First-principles data

* WMoS4 (P-6m2, No. 187), vanadium atom occupying a W lattice site, substitution level 1/4: PBE+D3(BJ) substitution energy E_sub -0.12 eV
* m-tantalum trisulphide, Se atom occupying a S lattice site (site 6 of 9), substitution level 1/36: optB88-vdW (remark: doubtful: it includes the strain energy of another functional's geometry) substitution energy E_sub 0.79 eV
* tungsten silicide (WSi2) (Immm, No. 71), Zn atom occupying a Si lattice site, doped at 1 in 18, biaxially strained by -0.5% in the (100) plane: GGA-PBE (remark: doubtful: it includes the strain energy of another functional's geometry) substitution energy E_sub 0.86 eV
* tungsten hemiboride (W2B) (I4/mcm, No. 140), Mo atom occupying a W lattice site, substitution level 1/16: LDA (remark: doubtful: it includes the strain energy of another functional's geometry) substitution energy E_sub -0.11 eV
* Zn4SnSiO8 (F-43m, No. 216), N atom occupying an O lattice site (1-fold site), substitution level 1/32: r²SCAN substitution energy E_sub 4.82 eV
* SiGe (P63mc), Al substituting for Si (site 2 of 2), 1 in 16: AM05 (remark: doubtful: it includes the strain energy of another functional's geometry) substitution energy E_sub 0.66 eV
* 4H-plumbous iodide, In atom occupying a Pb lattice site, substitution level 1/8: PBE+D3 (remark: doubtful: it includes the strain energy of another functional's geometry) substitution energy E_sub 0.77 eV
* GaAlCO (P3m1, No. 156), Zn atom occupying an Al lattice site, substitution level 1/9: GGA-PBEsol substitution energy E_sub 0.52 eV
* CdHg3Se4 (P-42m, No. 111), Ga atom occupying a Hg lattice site (site 2 of 2), doped at 1 in 12, biaxially strained by -0.5% in the (001) plane: r²SCAN+D3(BJ) (remark: doubtful: it includes the strain energy of another functional's geometry) substitution energy E_sub -0.57 eV
* GeSb2Se4 (R3m, No. 160), As atom occupying a Se lattice site (next to 6 Sb), substitution level 1/16: r²SCAN+rVV10 (remark: doubtful: it includes the strain energy of another functional's geometry) substitution energy E_sub 0.85 eV
* TiSi2TaC4 (P3m1, No. 156), vanadium atom occupying a Ti lattice site, substitution level 1/4: r²SCAN (remark: doubtful: it includes the strain energy of another functional's geometry) substitution energy E_sub 0.73 eV
* ThCr2Si2-type BaRh2As2, P atom occupying an As lattice site, substitution level 1/10: GGA-PBEsol substitution energy E_sub -0.54 eV
* MgCd2Zn3O6 (P3m1), Ag substituting for Cd (site 2 of 2), 1 in 6: PW91 (remark: doubtful: it includes the strain energy of another functional's geometry) substitution energy E_sub 2.67 eV
* pyrite-type ruthenium ditelluride, Sb atom occupying a Ru lattice site, substitution level 1/8: GGA-PBE (remark: doubtful: it includes the strain energy of another functional's geometry) substitution energy E_sub 1.88 eV
* Al3GaN4 (Pm-3m, No. 221), Se atom occupying a N lattice site (next to 6 Al), substitution level 1/16: GGA-PBEsol substitution energy E_sub 7.05 eV
* ScAlIn2O6 (R3, No. 146), Y atom occupying an Al lattice site, substitution level 1/4: r²SCAN substitution energy E_sub -0.94 eV